LDA predicts that La4AsTe3 [I4/mmm] (remark: doubtful: it includes the strain energy of another functional's geometry) has a heat of formation of -1.60 eV/atom. HSE06 predicts that the (101) surface of Co2Pt3Cu [P4/mmm] (10.4 Å film) has a net magnetization of 0.89 Bohr magnetons per atom. PET-OMAD-S (machine-learned potential) gives the (010) surface of Cd2SSe [Pmmn] (11.0 Å film) a surface formation energy of 0.31 J/m². HSE06 predicts that an As-on-C substitution in YAlCO [P6₃mc] (1 in 8) has a substitution energy of 0.51 eV.